First-principles data

Q: What does r²SCAN+rVV10 give for a Cl atom (bonded to Ta of the surface) of the adsorbed product of the step MoO2Cl2 → MoO2Cl* + Cl* on bare, distorted (100) surface of cubic TaN (coverage 0.65 per nm²) (remark: the thin slab distorts; the surface is metastable, as it has a lower form; the program warned about the relaxation's electronic state; the product may have lower forms)?
A: The adsorbate–surface Cl–Ta bond length is 2.37 Å and the vertical offset Δz from the highest non-H atom of the pre-adsorption surface is 1.8 Å.

Q: What does r²SCAN+rVV10 give for a Cl atom (bonded to Ta, and to Al of the surface; one of 4 alike) of intact adsorbed TaCl5 on bare (10-10) face of AlN (coverage 1.08 per nm²) (remark: partly dissociated, with a bond stretched by over 18%; at best metastable, as a reacted form is lower)?
A: The interatomic distance between bonded Cl and Ta atoms is 2.60 Å, the adsorbate–surface Cl–Al bond length is 2.29 Å and the vertical offset Δz from the highest non-H atom of the pre-adsorption surface is 2.0 Å.

Task: estimate the r²SCAN+rVV10 result for a Cl atom (bonded to Ta of the surface) of reacted SiH2Cl2 (split into ClH2Si (on O) and Cl (on Ta)) on amorphous Ta2O5 bearing 4.7 OH groups per square nanometer (coverage 0.79 per nm²) (remark: one small patch, and a learned potential made the glass; the surface is metastable, as it has a lower form; other products may be lower).
Answer: adsorbate–surface Cl–Ta bond length 2.42 Å and vertical offset Δz from the highest non-H atom of the pre-adsorption surface 0.0 Å